Simulation summary

Q: What does HSE06, on the structure from r2SCAN give for Bi2Si2O7 (space group C2/m)?
A: The HSE06 electronic dielectric constant is 3.82.